DFT results

When gaseous SO2F2 (name: sulfuryl fluoride) is calculated with ωB97M-V//ωB97X-D3(BJ), the weight of F-centered 2p orbitals in the relaxed anion's excess-electron orbital is 31 %, the weight of O-centered 2p orbitals in the relaxed anion's excess-electron orbital is 25 %, the weight of S-centered 3p orbitals in the relaxed anion's excess-electron orbital is 19 %, the weight of S-centered 3s orbitals in the relaxed anion's excess-electron orbital is 19 %, the added-electron orbital character not attributable to occupied free-atom shells (geometry-optimized anion) is 6 % and the RMS orbital radius of the additional electron in the relaxed negative ion is 1.6 Å.